{"formula": "Pd2Sn3", "sg": "P-3m1, trigonal", "xc": "MACE-MPA-0 (machine-learned potential)", "lowest optical phonon frequency at Γ (imaginary shown as negative) [cm^-1]": 48.39}
{"formula": "Be2Zn3SSe4", "sg": "R3m, rhombohedral", "xc": "MACE-MPA-0 (machine-learned potential)", "lowest optical phonon frequency at Γ (imaginary shown as negative) [cm^-1]": 43.11}
{"formula": "Be3Hg5S7Se", "sg": "P3m1, trigonal", "xc": "PET-OMat-S (machine-learned potential)", "lowest optical phonon frequency at Γ (imaginary shown as negative) [cm^-1]": 12.97}
{"formula": "In7P2AsSb4", "sg": "R3m, rhombohedral", "xc": "PET-MAD-S 1.6 (machine-learned potential)", "lowest optical phonon frequency at Γ (imaginary shown as negative) [cm^-1]": 20.74}
{"formula": "TaNb2VN4", "sg": "Pmm2, orthorhombic", "case": "ε_biax = +1% in the (001) plane", "xc": "DFT-PBEsol", "lowest optical phonon frequency at Γ (imaginary shown as negative) [cm^-1]": 180.0}
{"formula": "TaAsTe", "sg": "Immm", "xc": "PET-MAD-S 1.6 (machine-learned potential)", "lowest optical phonon frequency at Γ (imaginary shown as negative) [cm^-1]": 91.89}
{"formula": "CsTlNaYCl6", "sg": "F-43m, cubic", "xc": "PET-OMAD-S (machine-learned potential)", "lowest optical phonon frequency at Γ (imaginary shown as negative) [cm^-1]": -56.67}
{"formula": "ScTaO4", "sg": "Cmmm, orthorhombic", "case": "+2% [010] uniaxial strain, lateral dimensions fixed", "xc": "DFT-PBEsol", "lowest optical phonon frequency at Γ (imaginary shown as negative) [cm^-1]": -42.75, "average high-frequency dielectric constant": 5.313, "orientationally averaged refractive index in the long-wavelength limit": 2.305}